Calculated properties

- SbI3 on hydroxylated α-cristobalite SiO2(101) with 4.9 Q3 silanols per nm², intact molecule, surface coverage 0.61 nm^-2: RPBE-D3//r²SCAN+rVV10 (remark: the same calculation in r2SCAN+rVV10 missed its lab check) electronic adsorption energy ΔE_ads, exothermic negative -0.65 eV